Calculated properties

GGA-PBEsol predicts that the (10-10) facet of Pd<sub>6</sub>SnTe<sub>2</sub> [P-62m] (thickness t = 19.3 Å) has a γ<sub>surf</sub> of 0.86 J/m2.

r2SCAN meta-GGA gives cobalt on the nickel site (Co<sub>Ni</sub>) (site 4 of 5) in WNi<sub>12</sub>Zn<sub>3</sub> [P4/mmm] (4.17% Co substitution) a density of states N(E) averaged over approximately E<sub>F</sub> ± 0.4 eV of 0.710 states/eV per atom, a spin polarisation near the Fermi level of -48.10 %, a net spin magnetic moment per cell of 7.105 μB and a maximum local spin moment of 1.093 μB.

optB88-vdW gives rhenium on the manganese site (Re<sub>Mn</sub>) in Hf<sub>2</sub>MnB<sub>2</sub> [P4/mbm] (1 of 6 replaced) a density of states N(E) averaged over approximately E<sub>F</sub> ± 0.4 eV of 0.406 states/eV per atom.

r2SCAN0 predicts that Ga_In (q = 0) in InGaAl2N4 [C2/m] (supercell size: 32 atoms) has a theoretical widest gap in the density of states around E<sub>F</sub> of 4.432 eV and a theoretical gap between the highest occupied and lowest unoccupied levels of 4.432 eV.

r2SCAN+SOC predicts that a neutral W vacancy (site 3 of 3) in TaW5 [C2/m] (36-atom cell) has a density of states N(E) averaged over approximately E<sub>F</sub> ± 0.4 eV of 0.445 states/eV per atom.

DFT-LDA gives the (10-11) facet of Y<sub>2</sub>Pd<sub>6</sub>B [R-3m] (thickness t = 9.7 Å) (remark: doubtful) a density of states N(E) averaged over approximately E<sub>F</sub> ± 0.2 eV of 0.313 states/eV per atom.

SCAN+rVV10 predicts that Sr<sub>5</sub>Ga<sub>2</sub> [C2/c] has a density of states N(E) averaged over approximately E<sub>F</sub> ± 0.4 eV of 0.979 states/eV per atom.

r2SCAN+SOC gives a neutral yttrium vacancy (V<sub>Y</sub>) (site 2 of 2) in Y<sub>3</sub>RhPd<sub>2</sub>In<sub>2</sub>Sn [Cm] (27-atom simulation cell, with respect to the elemental phases) (remark: doubtful: it includes the strain energy of another functional's geometry) an energy of formation of 3.41 eV.

optB86b-vdW gives a neutral yttrium vacancy (V<sub>Y</sub>) in Y<sub>2</sub>Sc<sub>4</sub>AlN<sub>7</sub> [R-3m] (42 atoms/cell) (remark: doubtful) a net spin magnetic moment per cell of 0.192 μB and a maximum local spin moment of 0.025 μB.

SevenNet-l3i5 (machine-learned potential) gives Cu<sub>4</sub>Zn<sub>5</sub> [I4/mmm] (remark: doubtful: it relaxed to a cell whose proportions differ from the given one's by over 8%; without LO-TO splitting) a highest-frequency Γ mode without LO–TO splitting of 194 cm⁻¹.

GGA-PBEsol gives a neutral Sr vacancy in SrTiPd6 [P4/mmm] (32-atom cell, from the pure elements) an energy of formation of 3.22 eV.

HSE06 hybrid DFT predicts that the (11-20) surface of ScMoO2 [R-3m] (7.6 Å film) (remark: doubtful: a missing or small moment may come from starting with too little spin, or none) has a density of states N(E) averaged over approximately E<sub>F</sub> ± 0.2 eV of 0.150 states/eV per atom.